{"compound": "dissociative electron capture by gaseous InCl3(AsH3) to form the InCl3⁻ anion and neutral AsH3", "method": "PBE0-D3(BJ)//ωB97X-D3(BJ)", "remark": "not checked against measurements", "thermochemical threshold energy at 0 K [eV]": -1.83}
{"compound": "substrate-free ZrO2 film 8 cation layers thick, cut parallel to the (101) plane of the tetragonal P42/nmc crystal", "system": "indexing cell: 3.6 × 3.6 × 5.2 Å, adsorbates: none", "method": "r2SCAN+rVV10", "remark": "not checked against measurements", "surface stress along the cell's 7.19 Å edge (positive if tensile) [N/m]": 5.41, "surface stress perpendicular to the cell's 7.19 Å edge (positive if tensile) [N/m]": 4.49, "magnitude of the shear surface stress along the cell's 7.19 Å edge [N/m]": 0.04}
{"compound": "amorphous InGaZnO4", "system": "O atom (bonded to 1 In, 1 Ga and 2 Zn; 3.28 Å from the defect) at interstitial H (charge -1; as H on metal; nearest metals Zn at 1.7 Å, Zn at 1.8 Å, Ga at 3.0 Å, Ga at 3.0 Å and Zn at 3.2 Å)", "method": "r²SCAN", "remark": "such values missed their lab check; a learned potential made the glass; usually not the lowest form at this charge; the sign means little, as η is near 1", "quadrupole coupling C_Q of ¹⁷O [MHz]": -3.11, "field-gradient asymmetry η": 0.99}
{"compound": "SiCl4 adsorbate on NH2/NH-terminated β-Si3N4(10-10) (4.5 NH2 nm⁻², 4.5 NH nm⁻²)", "system": "molecular adsorbate, areal density 0.76 nm⁻²", "method": "r2SCAN+rVV10", "net Bader charge on the adsorbate [e]": -0.10, "vacuum level shift on adsorption [eV]": 1.85}